Calculated properties

amorphous InGaZnO4 (a-InGaZnO4), O atom (bonded to 1 In, 1 Ga and 2 Zn; 3.37 Å from the defect) at an O vacancy (charge +2; the missing O was bonded to 1 In, 1 Ga and 1 Zn; nearest metals In at 2.1 Å, Zn at 2.2 Å, Ga at 2.4 Å, Zn at 2.9 Å and Zn at 3.0 Å)
functional: HSE06 on r²SCAN geometries
remark: such values missed their lab check; a learned potential made the glass
nuclear quadrupole coupling constant C_Q of ¹⁷O: 1.79 MHz